Simulation summary

B3LYP-D4/C-PCM gives the first transition state in the aqueous cleavage of the In-P bond of In(OH)2(H2O)-PH2 (a cluster model of InP) by HCl (3 further explicit waters, etchant at 1 mol/L, its parts already together, a path on which the metal first binds the new group; at this point: In-Cl forms and In-O breaks) an In(central)–P(leaving) bond length of 2.502 Å, an imag. freq. (abs. value) of 42 1/cm, an In-Cl distance (forming bond) of 3.128 Å and an angle θ between the incipient bond and the bond to the leaving group (LG) of 90 deg.